DFT results

Co1 Ir2 Ta1 (Amm2, orthorhombic), at the lattice parameters of MoIr2Co by vdW-DF2 => near-Fermi-level density of states (DOS, window half-width ≈ 0.2 eV) 0.576 states/eV per atom
P2 Rh5 Y2 (P4/mmm, tetragonal) by DFT-LDA (remark: doubtful) => near-Fermi-level density of states (DOS, window half-width ≈ 0.2 eV) 0.480 states/eV per atom